Calculated properties

1. LaSbTe (space group P4/nmm), neutral Te vacancy, 24-atom cell, from the pure elements: AM05 (remark: doubtful: it includes the strain energy of another functional's geometry) E_f 2.64 eV
2. rhombohedral intermetallic RuRh (space group R-3m), neutral interstitial oxygen atom, 32-atom cell, Ru-rich: DFT-PBE E_f 1.56 eV
3. GaP (gallium(III) phosphide), neutral phosphorus-site vacancy, 32-atom cell, Ga-rich: PBE+D3(BJ) (remark: doubtful: it includes the strain energy of another functional's geometry) E_f 2.78 eV
4. Fe (space group I4/mmm), neutral Fe vacancy, under -1% of biaxial strain in the (001) plane, 32-atom cell, from the pure elements: EAM (force field) E_f 0.84 eV; vs expt.: Fe (bcc, Im-3m): vacancy formation energy 1.54 eV (paramagnetic)
5. Al4Hf3C6 (space group R-3m), neutral O interstitial, 52-atom cell, from the pure elements: DFT-r2SCAN (remark: doubtful: it includes the strain energy of another functional's geometry) E_f -0.47 eV
6. trigonal SiGe (space group P-3m1), neutral germanium antisite on the silicon site (next to 4 Si), under -1.2% of biaxial strain in the (0001) plane, 32-atom cell, Si-rich: DFT-PBEsol E_f -0.03 eV
7. CuAu-type NaBi, neutral sodium-site vacancy, 32-atom cell, Bi-rich: PET-OMat-S (machine-learned potential) E_f 0.30 eV
8. tetragonal LiMn2InTe4 (lithium manganese indium telluride) (space group I-42m), neutral indium antisite on the manganese site, 32-atom cell, from the pure elements: PET-OMat-S (machine-learned potential) E_f -0.40 eV